Computed values

As1 Mn1 O1 Zn1 [P4/nmm, no. 129], ↑↑ spin arrangement; GGA-PBEsol; volume: 17 Å³/atom
Hf1 K1 O6 Ti1 Y1 [F-43m, no. 216], at 2 GPa; MS1; mean electron mass: 0.53 m_e
rhodium silver germanide Rh<sub>2</sub>AgGe [Pm-3m, no. 221]; HSE06 hybrid DFT; calculated band gap: 0.0 eV
SbNS2F6 [C2/m], at 4 GPa; r2SCAN+D3(BJ); volume: 14 Å³/atom
Sr2AlNbO6 [Fm-3m], -1.5% biaxial strain in the (001) plane; AM05; mean electron mass: 0.82 m_e
barium strontium yttrium oxide BaSrY<sub>2</sub>O<sub>5</sub> [P-1, no. 2], under biaxial strain of +1.5% in the (001) plane, other dimensions fixed; r2SCAN meta-GGA; calculated band gap: 3.6 eV
Ca3 La1 N1 P2 [Immm, no. 71]; r2SCAN meta-GGA; energy of formation: -1.4 eV/atom
intermetallic TiV<sub>4</sub>Nb [F-43m, no. 216]; PET-OMat-S (machine-learned potential); lowest optical phonon at the zone centre (negative if imaginary): 162.9 cm⁻¹
lead silicide PbSi<sub>3</sub> [P3m1, no. 156]; MS-PBEl; density of states within about 0.4 eV of the Fermi level: 0.161 states/eV per atom
C<sub>10</sub>H<sub>7</sub>Sb<sub>3</sub> [P-1, no. 2], at 3 GPa; rVV10; lowest optical phonon at the zone centre (negative if imaginary): 23.82 cm⁻¹
AlB2-type CrB<sub>2</sub> [P6/mmm, no. 191], -1.5% (0001) biaxial strain; vdW-DF-cx; net moment: 0.3 μB/atom
HfZrPt2AlBi [I-4], +2% uniaxial strain along [001]; r2SCAN meta-GGA; lattice constant a: 6.307 Å; lattice constant c: 12.91 Å; density: 11.58 g/cm³; mean distance to the nearest neighbour: 2.675 Å; shortest distance from Bi to its first shell of neighbours: 2.820 Å; longest distance from Bi to its first shell of neighbours: 3.296 Å
calcium cobalt platinum nitride Ca<sub>2</sub>CoPtN [P4/mmm, no. 123]; GGA-PBEsol; energy of formation: -0.7 eV/atom
magnesium vanadium sulfide MgV<sub>2</sub>S<sub>4</sub> [Fd-3m, no. 227], moments at tetrahedral angles; DFT-LDA; largest spin moment on one atom: 1.446 μB; energy relative to the parallel start: 1.811 meV per V atom
As1 Cu1 K2 P1 Rb3 [R-3m, no. 166], R-3m site ordering, fraction of unlike pairs = 0%; GGA-PBEsol; energy relative to the R3m order: 0.838 meV/atom
Al1 B2 N2 Sb1 [P3m1, no. 156]; BLYP; volume: 12 Å³/atom